DFT results

When the neutral yttrium vacancy (VY) in Y$_{5}$Ir$_{2}$O$_{12}$ in No. 12 (4i site at (0.31, 0, 0.67), Y-rich conditions) is calculated with r2SCAN, the formation energy without structural relaxation is 12.62 eV and the variation of the total magnetic moment is 1 Bohr magnetons.
We ran r2SCAN on the neutral molybdenum vacancy (VMo) in MoAlB MAB phase in No. 63 (μ_Mo at the Mo-rich limit) and found that its formation energy without structural relaxation is 3.28 eV and its variation of the total magnetic moment is 0.0 Bohr magnetons.
When the neutral scandium vacancy (VSc) in Sc$_{3}$Mn$_{2}$Ga$_{9}$ in No. 71 (4i site at (0, 0, 0.3), Sc-rich conditions) is calculated with r2SCAN, the formation energy without structural relaxation is 2.41 eV and the variation of the total magnetic moment is 0.6 Bohr magnetons.
When the neutral boron vacancy (VB) in Sc$_{2}$TiRh$_{5}$B$_{2}$ in No. 127 (μ_B at the B-rich limit) is calculated with r2SCAN, the formation energy without structural relaxation is 1.17 eV and the variation of the total magnetic moment is 0.0 Bohr magnetons.
We ran r2SCAN on a neutral Rh vacancy in antiperovskite Mn3RhN in Pm-3m (Rh-rich) and found that its formation energy without structural relaxation is 2.01 eV and its variation of the total magnetic moment is 0.7 Bohr magnetons.
We ran r2SCAN on the neutral boron vacancy (VB) in B$_{6}$P in No. 166 (Wyckoff position 18h (0.1, 0.9, 0.38), in the B-rich limit) and found that its formation energy without structural relaxation is 5.82 eV and its variation of the total magnetic moment is 1 Bohr magnetons.
When the neutral boron vacancy (VB) in Cr$_{2}$B in No. 70 (μ_B at the B-rich limit) is calculated with r2SCAN, the formation energy without structural relaxation is 2.78 eV and the variation of the total magnetic moment is 0.3 Bohr magnetons.
We ran r2SCAN on the neutral zirconium vacancy (VZr) in Hf$_{12}$ZrN$_{7}$ in No. 148 (μ_Zr at the Zr-rich limit) and found that its formation energy without structural relaxation is 4.69 eV and its variation of the total magnetic moment is 0.0 Bohr magnetons.
When the neutral copper vacancy (VCu) in Ca$_{2}$CuFeO$_{3}$S in No. 129 (μ_Cu at the Cu-rich limit) is calculated with r2SCAN, the formation energy without structural relaxation is 0.24 eV.
When the neutral zirconium vacancy (VZr) in Zr$_{2}$CuSi$_{4}$ in No. 63 (4c position, (x, y, z) = (0, 0.05, 0.25), zirconium-rich environment) is calculated with r2SCAN, the formation energy without structural relaxation is 4.86 eV and the variation of the total magnetic moment is 0.0 Bohr magnetons.
When the neutral mercury vacancy (VHg) in Cs$_{2}$HgF$_{4}$ in No. 139 (μ_Hg at the Hg-rich limit) is calculated with r2SCAN, the formation energy without structural relaxation is 5.89 eV.
When a neutral Y vacancy in Y3Au7Ga4 in C2/m (site 2a at 0 0 0, Y-rich) is calculated with r2SCAN, the formation energy without structural relaxation is 3.10 eV.
We ran r2SCAN on a neutral Ga vacancy in wurtzite GaN in P63mc (Ga-rich) and found that its formation energy without structural relaxation is 7.97 eV and its variation of the total magnetic moment is 3 Bohr magnetons.
When the neutral oxygen vacancy (VO) in Cu$_{2}$MgO$_{4}$ in No. 88 (μ_O at the O-rich limit) is calculated with r2SCAN, the formation energy without structural relaxation is 2.60 eV and the variation of the total magnetic moment is 0.0 Bohr magnetons.
We ran r2SCAN on the neutral bismuth vacancy (VBi) in BiTeO$_{4}$ in No. 5 (4c position, (x, y, z) = (0.23, 0.51, 0.1), bismuth-rich environment) and found that its formation energy without structural relaxation is 8.35 eV and its variation of the total magnetic moment is 1 Bohr magnetons.
We ran r2SCAN on the neutral oxygen vacancy (VO) in alpha-AgGaO$_{2}$ in No. 166 (μ_O at the O-rich limit) and found that its formation energy without structural relaxation is 4.53 eV and its variation of the total magnetic moment is 0.0 Bohr magnetons.